According to TASK, a germanium vacancy close to the interface between SiO2 and Si0.5Ge0.5(001) strained to the Si lattice constant (9.0 Å into the Si0.5Ge0.5 from interface 2, at a site bonded to 2 Ge + 2 Si) (remark: one site in one model; one charge is only metastable; a nearby site is lower; a lower state of another sort isn't counted; the same calculation in HSE06 missed its lab check) has a transition level above valence band of Si0.5Ge0.5 (+1/0) of -0.41 eV.